Calculated properties

## MnCl2 bulk (R-3m), etch reaction MnCl2(s) + 2 THF(g) → MnCl2(THF)2(g)
ωB97M-V//r2SCAN+rVV10 results
remark: only r2SCAN+rVV10 has a lab check's verdict
overall energy of reaction per atom etched: 0.44 eV

## amorphous oxide with a metal composition of In:Ga:Zn = 4:1:1, O atom (bonded to 2 In and 2 Ga; 3.68 Å from the defect) at an O vacancy with one H 2.9 Å away (charge -1; as H on metal; the missing O was bonded to 3 In and 1 Zn; the metals nearest to the vacant site are In at 1.9 Å, In at 2.1 Å, Zn at 2.2 Å, In at 2.2 Å and In at 3.6 Å)
LAK on r2SCAN geometries results
remark: such values missed their lab check; a learned potential made the glass; it may ionize in a larger cell; metals trap two of the electrons, and in HSE06 such forms are almost never as stable as charge +1
oxygen-17 quadrupolar coupling C_Q: -2.27 MHz

## beta-Ga2O3 (C2/m), H(i)-C(O), O site type: 3 × Ga at mean 1.91 Å, spin polarization 1 μB at q = 0 and 0 μB at q = -1
HSE06 results
remark: one charge is never the lowest (negative U)
charge-state transition level (0/−) referenced to the VBM: 2.45 eV
charge-state transition level (0/−) under the CBM: 1.76 eV

## ordered Hf0.5Zr0.5O2 (Pc), Si(Hf)-Si(Hf), polar orthorhombic phase, Hf and Zr in alternate (001) planes, charge +1, spin 1/2, about C1 symmetry, nucleus: Zr with 7 O at 2.04 to 2.33 Å, 2.33 Å from the atom with the most spin
DD-PBE0 on HSE06 geometries results
remark: a lower, rearranged state exists; the isotropic part lacks core polarization
axial hyperfine parameter b of ⁹¹Zr (defined by A∥ = a + 2b): 0.36 MHz

## ordered Mg0.25Zn0.75Se (P-43m), magnesium-site vanadium, chemically ordered alloy
DD-RSH-CAM results
remark: this method missed its lab check
maximum stable charge state: 1 e
lowest thermodynamically stable charge state: 0.00 e

## bixbyite In2O3, Mg(In)-Ga(In), charge 0, spin 1/2, on the In site with 6 O at a mean 2.18 Å and the In site with 6 O at a mean 2.19 Å, about C1 symmetry, nucleus: In with 6 O at 2.13 to 2.29 Å, 4.7 Å from the atom with the most spin
r2SCAN on HSE06 geometries results
remark: a lower, rearranged state exists; the isotropic part lacks core polarization
isotropic hyperfine coupling constant a_iso for ¹¹⁵In: -86.0 MHz
b(¹¹⁵In) (A∥ = a + 2b): 3.41 MHz

## zinc-blende GaP, O(P)-N(P), charge 0, spin 1/2, about Cs symmetry, nucleus: Ga with 1 N at 2.05 Å and 2 P at 2.43 Å, with the most spin
HSE06 results
remark: the isotropic part lacks core polarization
⁶⁹Ga A-tensor eigenvalue of least magnitude: 2263 MHz
middle principal value of A(⁶⁹Ga) by magnitude: 2271 MHz
largest-magnitude principal value of the ⁶⁹Ga hyperfine tensor: 2498 MHz

## bare Si0.5Ge0.5(100) in the p(2×2) buckled-dimer reconstruction, F atom (bonded to Ge of the surface) of reacted SF6 (split into F3S (on Ge), F (on Ge) and 2 × F (on Si)), areal coverage of 0.82 per square nanometer
HSE06 ΔSCF on r2SCAN+rVV10 geometries results
remark: its lab check passed, but had no case like this; one random arrangement of the alloy; other products may be lower
EB(F 1s) (adsorbate-free surface E_vac = 0, calibrated to one experimental line): 688.81 eV